Compound  Symmetry  Case  Functional  Remark  Formation energy [eV atom⁻¹]  measured
tetragonal Ge2Si  I4/mmm, No. 139  relaxed from I4/mmm  PET-MAD-S 1.6 (machine-learned potential)  doubtful: it relaxed to a cell whose proportions differ from the given one's by over 8%  0.58  -
tetragonal TiRh4In3  I4/mmm, No. 139  -  DFT (PBEsol)  -  -0.57  -
hexagonal Hf2Si (dihafnium silicide)  P-62m, No. 189  -  SevenNet-0 (machine-learned potential)  -  -0.67  Hf2Si (I4/mcm): formation enthalpy = -190 kJ/mol (298 K)
orthorhombic Nb2Ga3Si  Fddd, No. 70  -  SevenNet-0 (machine-learned potential)  -  -0.35  -